| Compound | Symmetry | Functional | Total magnetic moment per atom [μ_B/atom] |
|---|---|---|---|
| Cs3YAs2 | Ibam | r2SCAN | 0.0 |